DFT results

We ran PBE+U on orthorhombic CoF$_{5}$In (space group Cmcm) and found that its largest spin moment on one atom is 2.810 μB.